Calculated properties

We ran PBEsol + non-self-consistent spin-orbit coupling on rescaled r2SCAN geometries on a free-standing 0.65 nm thick (11-20) film of MoP (space group P-6m2) (4 atomic layers, with 5.6 O atoms/nm² adsorbed in an ordered layer on the top face, 300 K, current along [1-100]) (remark: not checked against measurements; a lower magnetic state may have been missed; functionals differ widely on its moments) and found that its ballistic conductance per width G/W at -0.2 eV relative to the Fermi level is 2.22 G₀/nm, its ballistic conductance per width G/W at -0.1 eV relative to the Fermi level is 1.48 G₀/nm, its ballistic conductance per width G/W at +0.1 eV relative to the Fermi level is 2.54 G₀/nm and its ballistic conductance per width G/W at +0.2 eV relative to the Fermi level is 3.06 G₀/nm. We ran PBEsol on rescaled r2SCAN geometries on an isolated 0.62 nm thick (010) slab of TiSi2 (space group Fddd) (j ∥ [100], 300 K, a < b < c setting, 9 layers of atoms, top and bottom cleaved 0.72 Å beyond the next Ti layer to expose Si, top covered with an ordered array of 4.9 F adatoms per nm²) (remark: not checked against measurements) and found that its ballistic conductance per width G/W at -0.2 eV relative to the Fermi level is 2.92 G₀/nm, its ballistic conductance per width G/W at -0.1 eV relative to the Fermi level is 2.43 G₀/nm, its ballistic conductance per width G/W at +0.1 eV relative to the Fermi level is 2.89 G₀/nm and its ballistic conductance per width G/W at +0.2 eV relative to the Fermi level is 3.66 G₀/nm. We ran r2SCAN meta-GGA on an isolated 3 nm thick (010) slab of NiSi (space group Pnma) (18-atomic-layer slab, ordered H adsorption on the top side at a coverage of 3.5 × 10¹⁴ atoms/cm², conduction along [001] at 300 K) (remark: not checked against measurements) and found that its ballistic conductance normalised to width is 13.7 G₀/nm, its ballistic conductance per unit cross-sectional area is 0.354 ×10¹⁵ S/m², its ballistic G/A as a fraction of the bulk value is 0.705, its (σ/τ)/(σ/τ)_bulk at equal constant τ is 0.457 and its ballistic conductance relative to the clean film along the same crystal direction is 0.851. We ran RPBE on rescaled r2SCAN geometries on a free-standing 0.72 nm thick (110) film of ScAl (space group Pm-3m) (3 atomic layers, 300 K, current along [1-10]) (remark: not checked against measurements) and found that its ballistic conductance normalised to width is 5.66 G₀/nm, its ballistic conductance per unit cross-sectional area is 0.606 ×10¹⁵ S/m², its ballistic G/A as a fraction of the bulk value is 1.56 and its (σ/τ)/(σ/τ)_bulk at equal constant τ is 1.04.